Computed values

tetragonal perovskite SrTaNO₂ (ε_biax = +4.5% in the (100) plane, all other strains zero) was studied in r2SCAN, where its orientationally averaged effective hole mass (harmonic average) equals 0.388 m0, its strain energy per atom equals 74.04 meV per atom and its average of the two in-plane principal stresses (tension taken as positive) equals 18.20 GPa. GeSi3 in P3m1 (+3% biaxial strain in the (0001) plane) was studied in PBEsol (remark: doubtful: the gap is so narrow that the bands may be inverted), where its orientationally averaged effective hole mass (harmonic average) equals 0.164 m0. OsSnO in Pmn2₁ (biaxially strained by +1.2% in the (001) plane) was studied in PBEsol (remark: doubtful: the gap is so narrow that the bands may be inverted), where its orientationally averaged effective hole mass (harmonic average) equals 2.528 m0. Y₂InGaO₆ in P6̄m2 (biaxially strained by +2% in the (0001) plane) was studied in PBEsol, where its orientationally averaged effective hole mass (harmonic average) equals 1.072 m0, its strain energy per atom equals 6.498 meV per atom and its average of the two in-plane principal stresses (tension taken as positive) equals 3.954 GPa. barium manganite (BaMnO₃) in R3m was studied in r2SCAN, where its orientationally averaged effective hole mass (harmonic average) equals 2.875 m0 and its highest spin moment of any atom equals 2.739 Bohr magnetons. Experimentally, BaMnO3 (hexagonal, P63/mmc) has an ordered moment of 3 μB (for Mn, 1.8 K). TiSiC₂ in P3m1 (uniaxial [112̄0] strain of -2.4%) was studied in PBEsol (remark: doubtful), where its orientationally averaged effective hole mass (harmonic average) equals 0.753 m0. Within LDA, Sc2GaAlO6 in P-6m2 (at 16 GPa) is found to have an orientationally averaged effective hole mass (harmonic average) of 1.048 m0. Within revPBE+D3(BJ), chalcopyrite copper aluminum disulfide (uniaxial [100] strain of -1%) is found to have an orientationally averaged effective hole mass (harmonic average) of 0.738 m0. In experiments on unstrained CuAlS2 (I-42d), the hole mass is 1.1 m_e (single crystal, heavy holes, topmost valence band V1, from exciton translation mass 1.0-1.3, exciton reflectivity analysis). ScInN₂ in P3m1 was studied in r2SCAN (remark: doubtful), where its orientationally averaged effective hole mass (harmonic average) equals 0.583 m0. SbGa₃Al₂N₆ in Cm was studied in PBE, where its orientationally averaged effective hole mass (harmonic average) equals 0.794 m0. YGaO₃ in P3m1 was studied in RPBE (remark: doubtful: it relaxed to a cell whose proportions differ from the given one's by over 8%), where its orientationally averaged effective hole mass (harmonic average) equals 2.067 m0, its G_VRH equals 25.13 GPa, its aggregate Young's modulus Y (VRH) equals 61.05 GPa, its elastic modulus C11 equals 204.6 GPa and its elastic modulus C12 equals 69.19 GPa. GeHfO₄ in P6̄m2 was studied in LAK (remark: doubtful), where its orientationally averaged effective hole mass (harmonic average) equals 2.832 m0. GaAl₂N₃ in P3m1 (biaxially strained by +0.5% in the (0001) plane) was studied in PBE, where its orientationally averaged effective hole mass (harmonic average) equals 0.720 m0, its strain energy per atom equals 0.652 meV per atom and its average of the two in-plane principal stresses (tension taken as positive) equals 2.063 GPa. Within vdW-DF-cx, Mg₃Zn₄S₃Se₄ in Imm2 (biaxially strained by -4.5% in the (001) plane) is found to have an orientationally averaged effective hole mass (harmonic average) of 0.428 m0, a strain energy per atom of 20.68 meV per atom and an average of the two in-plane principal stresses (tension taken as positive) of -3.267 GPa. Li₄TaBiNb₂O₁₂ in R3 (uniaxial ε_[0001] = +3%, ε_⊥ = 0) was studied in PBEsol, where its orientationally averaged effective hole mass (harmonic average) equals 2.108 m0, its strain energy per atom equals 7.061 meV per atom and its uniaxial stress (+ tensile, − compressive) equals 6.897 GPa. Within WC, rock-salt silver bromide in Fm3̄m (biaxially strained by +0.5% in the (111) plane) (remark: doubtful) is found to have an orientationally averaged effective hole mass (harmonic average) of 0.497 m0. When unstrained AgBr (Fm-3m) is measured, the hole mass is 1.1 m_e (polaron mass, cyclotron resonance). Within r2SCAN, TiSi₂O₆ in C2 (biaxially strained by +1% in the (100) plane) is found to have an orientationally averaged effective hole mass (harmonic average) of 2.613 m0. Within LDA, ScAlB₂N₄ in P3m1 (remark: doubtful) is found to have an orientationally averaged effective hole mass (harmonic average) of 1.697 m0. Within GLLB-SC, Ge₂SbScTe₅ in P3m1 (uniaxial ε_[11̄00] = +2%, ε_⊥ = 0) is found to have an orientationally averaged effective hole mass (harmonic average) of 0.161 m0. Within PBE, Ag₅PS₄Cl₂ in Amm2 (ε_biax = +1.6% in the (010) plane, all other strains zero) is found to have an orientationally averaged effective hole mass (harmonic average) of 1.491 m0, a strain energy per atom of 2.561 meV per atom and an average of the two in-plane principal stresses (tension taken as positive) of 1.217 GPa. rhombohedral yttrium oxyfluoride in R3̄m (biaxially strained by -2.4% in the (0001) plane) was studied in PBEsol (remark: doubtful), where its orientationally averaged effective hole mass (harmonic average) equals 3.087 m0. PZT 50/50 (Pb₂ZrTiO₆) in Amm2 was studied in PBE+U (remark: doubtful), where its orientationally averaged effective hole mass (harmonic average) equals 0.602 m0. Mg₂TiGeO₆ in R3 was studied in PBE, where its orientationally averaged effective hole mass (harmonic average) equals 1.538 m0. Cs₃TaO₈ in I4̄2m was studied in r2SCAN (remark: doubtful), where its orientationally averaged effective hole mass (harmonic average) equals 5.201 m0. Within r2SCAN, zirconium titanate (ZrTiO₄) in P4̄m2 (remark: doubtful) is found to have an orientationally averaged effective hole mass (harmonic average) of 1.242 m0. ZrSiC₂ in R3m (at 7.5 GPa) was studied in PBEsol, where its orientationally averaged effective hole mass (harmonic average) equals 0.838 m0. Within PBE+D4, Al₂PAs in R3m is found to have an orientationally averaged effective hole mass (harmonic average) of 0.290 m0, a G_VRH of 44.95 GPa, an aggregate Young's modulus Y (VRH) of 113.6 GPa, an elastic modulus C11 of 148.9 GPa and an elastic modulus C12 of 50.28 GPa. WSSe in Cm was studied in PBE+D3(BJ), where its orientationally averaged effective hole mass (harmonic average) equals 0.747 m0. Na₃BiSe₃ in P2₁3 (at 2 GPa) was studied in PBE, where its orientationally averaged effective hole mass (harmonic average) equals 1.153 m0. WMo₃O₁₂ in Pm (applied [010]–[100] shear of +2.25%) was studied in LDA, where its orientationally averaged effective hole mass (harmonic average) equals 1.718 m0. B₃PAsSb in P3m1 was studied in PBEsol, where its orientationally averaged effective hole mass (harmonic average) equals 0.266 m0, its G_VRH equals 114.3 GPa, its aggregate Young's modulus Y (VRH) equals 266.4 GPa, its elastic modulus C11 equals 292.3 GPa and its elastic modulus C12 equals 55.34 GPa. Within WC, cubic lanthanum aluminate in Pm3̄m (uniaxial [110] strain of +1.5%) (remark: doubtful) is found to have an orientationally averaged effective hole mass (harmonic average) of 0.904 m0.